At the r²SCAN+D3(BJ)-ATM+SOC level, triclinic NbV<sub>3</sub>Au<sub>2</sub> intermetallic in P-1, triclinic (remark: doubtful: it includes the strain energy of another functional's geometry) shows a ΔE<sub>mix</sub> vs. C2/m V<sub>2</sub>Au and C2/m Nb<sub>2</sub>Au of 19.45 meV per atom.